Calculated properties

Crystal  Space group  System  Functional  Result
rhombohedral SbI$_3$  R$\bar{3}$  zirconium substituting for antimony (Zr$_{Sb}$)  r2SCAN+rVV10 with HSE06 band edges  (2-/3-) defect level above the top of the valence band 2.37 eV; (2-/3-) defect level below the bottom of the conduction band 0.24 eV
Ag$_2$InBS$_4$  I$\bar{4}$  magnesium substituting for indium (Mg$_{In}$), under the most favorable growth conditions for the defect  r2SCAN with HSE06 band edges  ΔE$_f$(q = 0) with the Fermi energy at the VBM 0.99 eV; ΔE$_f$(q = -1) with the Fermi energy at the VBM 1.10 eV